Simulation summary

Compound	Symmetry	System	Method	Remark	Result
Ta2MoMn	P4/mmm	V substituting for Ta, 1 in 16	N12	doubtful: it includes the strain energy of another functional's geometry	energy of substitution 0.39 eV
(100) SrCuZnGe<sub>2</sub> surface	#129	film thickness 6.4 Å	r²SCAN	-	calculated bandgap 0.00 eV
chalcopyrite CuGaSe2	I-42d	Hf substituting for Cu, 1 in 8	GGA-PBEsol	-	energy of substitution 1.55 eV
BaPdIn	#189	-	optB88-vdW	-	D(E) averaged from about 0.2 eV below to about 0.2 eV above E<sub>F</sub> 0.621 states/eV per atom
HfZr<sub>2</sub>NbZn<sub>8</sub>	#8	neutral hafnium on the zinc site (Hf<sub>Zn</sub>) (site 3 of 4), 36-atom cell, μ<sub>i</sub> = μ<sub>i</sub>(pure element)	vdW-DF3-opt2	doubtful: it includes the strain energy of another functional's geometry	E<sub>f</sub> 0.61 eV
La<sub>3</sub>YBi<sub>3</sub>Sb	#38	-	MVS	-	D(E) averaged from about 0.4 eV below to about 0.4 eV above E<sub>F</sub> 0.085 states/eV per atom
(100) Zr<sub>5</sub>In surface	#65	film thickness 8.8 Å	vdW-DF	-	D(E) averaged from about 0.2 eV below to about 0.2 eV above E<sub>F</sub> 1.414 states/eV per atom
Ca<sub>5</sub>Ir<sub>3</sub>O<sub>12</sub>	#189	strontium-for-calcium substitution (Sr<sub>Ca</sub>) (6-fold site), 1 out of 10	r²SCAN	-	lattice constant a 9.437 Å; cell length c 3.223 Å; mean dopant-site bond length (CN = 6) 2.490 Å; ΔV<sub>atom</sub>/V<sub>atom</sub> 1.190 %